Q: What does r²SCAN give for Ag2GeO3 in No. 19?
A: The me* is 0.51 m_e.

Task: estimate the r²SCAN+U result for Rb2Mn(SeO4)2·6H2O in P21/c.
Answer: me* 0.60 m_e